Compound; Symmetry; Case; Functional; Result
Hf3Si2; P4/mbm; +0.5% biaxial strain parallel to (001); PBEsol; lowest optical phonon at the zone centre (negative if imaginary) 97.47 cm⁻¹
Sc2InGaO6; P-3m1; -1% uniaxial strain along [0001]; PBEsol; lowest optical phonon at the zone centre (negative if imaginary) 68.78 cm⁻¹
molybdenum monophosphide; P-6m2; -2% biaxial strain parallel to (11-20); r²SCAN; "lowest optical phonon at the zone centre (negative if imaginary) 417.0 cm⁻¹; electron-phonon coupling constant λ 0.276; electrons' mean free path at 300 K 10.94 nm"
Sc4Sb2AsTe; Cmmm; lattice parameters set to Sc4Bi2AsTe values; HISS; lowest optical phonon at the zone centre (negative if imaginary) 74.94 cm⁻¹
Rb2AgInI4; P2/m; -; r²SCAN; "lowest optical phonon at the zone centre (negative if imaginary) -34.99 cm⁻¹; mean electronic relative permittivity 3.865; long-wavelength refractive index (mean over directions) 1.966"
NaAgHgGeSSe3; P1; -2% biaxial strain in the (010) plane; HSE06; lowest optical phonon at the zone centre (negative if imaginary) 27.31 cm⁻¹
CoRuAu2; I-4m2; -; r²SCAN; lowest optical phonon at the zone centre (negative if imaginary) 113.8 cm⁻¹
LiYCl4; C2/m; [010] axis strained uniaxially by +2%; PET-OMat-S+D3(BJ) (machine-learned potential); lowest optical phonon at the zone centre (negative if imaginary) 71.58 cm⁻¹